Calculated properties

Within r2SCAN-D4/SMD//B3LYP-D4, HF-induced Ge-Ge bond breaking in Ge(GeH$_3$)$_3$-GeH$_3$ (a germanium cluster model) in water (3 additional explicit water molecules, 1 M etchant, direct pathway without adduct formation) (remark: this method missed its lab check; the change with temperature is unreliable; ωB97M-V's barriers for Ge and SiGe are far above those from measured etch rates) is found to have a log₁₀(k$_{TST}$/s⁻¹) per bond (80 °C, [etchant] = 1 M) of -13.9.

the Si–O bond-breaking reaction of the SiO$_2$ model cluster Si(OH)$_3$-OSi(OH)$_3$ with HO$_2$⁻ (O–O bond retained) in water (extra explicit waters: 3, etchant: 1 M, mechanism: associative) was studied in ωB97M-V/C-PCM//B3LYP-D4 (remark: this method missed its lab check; the change with temperature is unreliable), where its log₁₀(k$_{TST}$/s⁻¹) per bond (80 °C, [etchant] = 1 M) equals 4.1.

Within DLPNO-CCSD(T)/CBS//B3LYP-D4 plus ωB97M-V/SMD solvation, the aqueous cleavage of the Si-O bond of Si(OH)F2-OSiH3 (a cluster model of SiO2) by water (helped by HF) (3 further explicit waters, etchant at 1 mol/L, associative path) (remark: this method missed its lab check; the change with temperature is unreliable) is found to have a log₁₀(k$_{TST}$/s⁻¹) per bond (80 °C, [etchant] = 1 M) of 1.4.

Within LC-ωPBE-D3(BJ)/SMD//B3LYP-D4, the aqueous cleavage of the B-N bond of B(OH)2-NHBH2 (a cluster model of boron nitride) by water (3 additional explicit water molecules, pure water, associative mechanism) (remark: this method missed its lab check; the change with temperature is unreliable; a lower path may exist) is found to have a per-bond log10 TST rate (rate in s⁻¹) in water alone at T = 80 °C of -3.3 and a per-bond log10 TST rate (rate in s⁻¹) in water alone at T = 160 °C of -1.8.

the aqueous cleavage of the Si-Ge bond of SiH2(OH)-Ge(SiH3)3 (a cluster model of SiGe) by F⁻ (3 further explicit waters, etchant at 1 mol/L, associative path) was studied in PBE0-D3(BJ)/SMD//B3LYP-D4 (remark: this method missed its lab check; the change with temperature is unreliable; ωB97M-V's barriers for Ge and SiGe are far above those from measured etch rates), where its log₁₀(k$_{TST}$/s⁻¹) per bond (80 °C, [etchant] = 1 M) equals 4.1.

the aqueous cleavage of the Hf-O bond of Hf(OH)3-OAl(OH)2(H2O) (a cluster model of doped or mixed HfO2) by HF (microsolvated by 3 extra waters, 1 mol/L etchant, metal binds the entering ligand first) was studied in PBE0-D3(BJ)/SMD//B3LYP-D4 (remark: this method missed its lab check; the change with temperature is unreliable; the metal has fewer neighbors than in many solids, so may react far more easily than its film; the metal may hold too few waters; ωB97M-V's barriers on metals are below measured ones; forms with a further bridge, which can be much lower, were left out), where its log₁₀(k$_{TST}$/s⁻¹) per bond (80 °C, [etchant] = 1 M) equals 4.8.

Within LC-ωPBE-D3(BJ)/SMD//B3LYP-D4, the aqueous cleavage of the Ge-F bond of [GeF5-F]²⁻ by OH⁻ (3 additional explicit water molecules, 1 M etchant, dissociative pathway) (remark: this method missed its lab check; the change with temperature is unreliable; continuum solvation is poor at so high a charge; rough, as its top isn't a saddle) is found to have a log₁₀(k$_{TST}$/s⁻¹) per bond (80 °C, [etchant] = 1 M) of -10.2.

the aqueous cleavage of the B-O bond of B(OH)2-OSi(OH)3 (a cluster model of borosilicate glass) by HF with HCl (3 extra explicit H2O, [preassociated etchant] = 1 M, associative mechanism) was studied in LC-ωPBE-D3(BJ)/SMD//B3LYP-D4 (remark: this method missed its lab check; the change with temperature is unreliable), where its log10 k (Eyring, per bond, k in s⁻¹, 80 °C, 1 M preassociated etchant) equals 5.5.

Within r2SCAN-D4/SMD//B3LYP-D4, Ge-N cleavage by F⁻(aq) in Ge(OH)$_3$-NHGe(OH)$_3$ (oxidized Ge nitride surface, cluster model) (extra explicit waters: 3, etchant: 1 M, mechanism: associative) (remark: this method missed its lab check; the change with temperature is unreliable) is found to have a log₁₀(k$_{TST}$/s⁻¹) per bond (80 °C, [etchant] = 1 M) of 6.7.

the aqueous cleavage of the Y-O bond of Y(OH)F(H2O)-OY(OH)2(H2O) (a cluster model of Y2O3) by water (3 further explicit waters, in pure water, hydrolysis) was studied in ωB97M-V/C-PCM//B3LYP-D4 (remark: this method missed its lab check; the change with temperature is unreliable; the metal has fewer neighbors than in many solids, so may react far more easily than its film; the metal may hold too few waters; ωB97M-V's barriers on metals are below measured ones; forms with a further bridge, which can be much lower, were left out), where its per-bond log10 TST rate (rate in s⁻¹) in water alone at T = 80 °C equals 2.7 and its per-bond log10 TST rate (rate in s⁻¹) in water alone at T = 160 °C equals 4.3.

Within r2SCAN-D4/SMD//B3LYP-D4, the aqueous cleavage of the Si-N bond of Si(NH2)3-NHSiH3 (a cluster model of silicon nitride) by water (helped by NH3) (3 further explicit waters, etchant at 1 mol/L, associative path) (remark: this method missed its lab check; the change with temperature is unreliable; ωB97M-V's Si-N barriers are far below those from measured etch rates) is found to have a log₁₀(k$_{TST}$/s⁻¹) per bond (80 °C, [etchant] = 1 M) of 3.6.

Within PBE0-D3(BJ)/SMD//B3LYP-D4, the cleavage of the Si–Si bond in the Si cluster model Si(SiH$_3$)(OH)$_2$-SiH$_3$ by NH$_3$ in water (extra explicit waters: 3, etchant: 1 M, mechanism: associative) (remark: this method missed its lab check; the change with temperature is unreliable) is found to have a log₁₀(k$_{TST}$/s⁻¹) per bond (80 °C, [etchant] = 1 M) of -1.9.

Within DLPNO-CCSD(T)/CBS//B3LYP-D4 plus ωB97M-V/SMD solvation, the reaction of the F⁻ anion with Ge(SiH$_3$)(OH)$_2$–SiH$_3$ (model compound for SiGe) that cleaves the Ge–Si linkage in water (no further explicit waters, etchant at 1 mol/L, associative path) (remark: this method missed its lab check; the change with temperature is unreliable; with so few waters the separated reactants lie too high, so the etchant seems too reactive; ωB97M-V's barriers for Ge and SiGe are far above those from measured etch rates) is found to have a log₁₀(k$_{TST}$/s⁻¹) per bond (80 °C, [etchant] = 1 M) of 1.4.

the aqueous oxidation of the Si-Si bond of SiH-Si at a corner of a ten-atom cage cut from silicon and capped with H, as on a (111) face (a cluster model of silicon) by HO2⁻ (3 further explicit waters, etchant at 1 mol/L, multistep oxidation) was studied in LC-ωPBE-D3(BJ)/SMD//B3LYP-D4 (remark: this method missed its lab check; the change with temperature is unreliable), where its log₁₀(k$_{TST}$/s⁻¹) per bond (80 °C, [etchant] = 1 M) equals 0.7.

the aqueous cleavage of the P-O bond of PO(OH)2-OSi(OH)3 (a cluster model of phosphosilicate glass) by water (helped by H3PO4) (extra explicit waters: 3, etchant: 1 M, mechanism: associative) was studied in ωB97M-V/C-PCM//B3LYP-D4 (remark: this method missed its lab check; the change with temperature is unreliable), where its log₁₀(k$_{TST}$/s⁻¹) per bond (80 °C, [etchant] = 1 M) equals -3.6 and its log₁₀(k$_{TST}$/s⁻¹) per bond (160 °C, [etchant] = 1 M) equals -2.7.

Within ωB97M-V/C-PCM//B3LYP-D4, the oxidation of the germanium model compound Ge(GeH$_3$)F$_2$–GeH$_3$ at its Ge–Ge bond by the HO$_2$⁻ anion in water (stepwise oxidative pathway, 1 M etchant, 3 added explicit waters) (remark: this method missed its lab check; the change with temperature is unreliable; probably too high, as this functional overestimates saddles with a long O-O bond; ωB97M-V's barriers for Ge and SiGe are far above those from measured etch rates) is found to have a log₁₀(k$_{TST}$/s⁻¹) per bond (80 °C, [etchant] = 1 M) of -1.5.